[r2SCAN meta-GGA] Ga8Ni3CoY4 [Cm]: volume = 17 Å³ per atom
[DFT (PBEsol)] InCu3Au4 [I4/mmm], under uniaxial strain of +0.8% in the [100] direction: volume = 15 Å³ per atom
[HSE06 hybrid DFT] NiRu [Pm-3m], on the lattice of NiCu: magnetic moment = 0.0 μB per atom
[HSE06@PBE] zinc metasilicate [R32], (0001) plane strained biaxially by -0.5%: calculated smallest direct gap = 5.781 eV
[mBEEF] HgCdS2 [R3m], (10-10) plane strained biaxially by +1.5%: calculated smallest direct gap = 0.579 eV
[HSE06 hybrid DFT] Sc4SbTe3S [Cm]: density of states within about 0.2 eV of the Fermi level = 0.240 states/eV per atom
[r2SCAN meta-GGA] MoV7 [P4/mmm]: density of states within about 0.2 eV of the Fermi level = 1.496 states/eV per atom
[HSE06 hybrid DFT] RuTiZrPb3O9 [Amm2], (100) plane strained biaxially by -1.2%: calculated band gap = 0.0 eV